## Bi3InSb2Te9, Va_Te (q = 0) center (site 2 of 9) in a sheet, 30-atom supercell
HISS results
electron affinity: 4.41 eV